LaYAs [I4/mmm] by r²SCAN+rVV10 => barycentre of the filled part of the As 4s band referenced to the Fermi energy -11.06 eV, As 4p orbital occupancy per atom 3.8, barycentre of the filled part of the As 4p band referenced to the Fermi energy -3.14 eV
Ca<sub>3</sub>Ni<sub>2</sub>Cu<sub>2</sub>As<sub>4</sub> [#164] by r²SCAN => plasma energy ħω_p 3.17 eV, root-mean-square Fermi velocity 4.52 ×10⁵ m/s, ρ<sub>0λ</sub> product 24.2 ×10⁻¹⁶ Ω m², lowest Drude plasma frequency 0.45 eV, highest plasma frequency ω<sub>p</sub> in any direction 3.86 eV, resistivity scaling figure of merit ρλ for the best axis 16.3 ×10⁻¹⁶ Ω m²
CuAuSb<sub>3</sub> [#188] by r²SCAN => imaginary part of the dielectric constant due to interband transitions at 3 eV 13, imaginary part of the dielectric constant due to interband transitions at 5 eV 4.9
Fr<sub>3</sub>KSe<sub>2</sub> [#115] by r²SCAN + SOC => valence-band spin splitting 5 meV, linear spin-splitting coefficient for holes 0.10 eV Å, spin splitting of the conduction band 0.00 meV
CsRb<sub>2</sub>CrO<sub>4</sub> [#121] by HSE06 => calculated E<sub>gap</sub> 2.33 eV
Ag<sub>2</sub>Cr<sub>2</sub>RhS<sub>6</sub> [#12] by r²SCAN => magnetic moment 0.45 μB/atom
Ba<sub>2</sub>SnBiSb [#59] by r²SCAN+rVV10 => average QTAIM atomic volume of Ba 30.2 Å^3, average QTAIM atomic volume of Sn 37.6 Å^3, average QTAIM atomic volume of Bi 41.5 Å^3, average QTAIM atomic volume of Sb 44.1 Å^3
CsPbYCl<sub>6</sub> [#149] by r²SCAN + SOC => SOC-corrected r2SCAN band gap 4.04 eV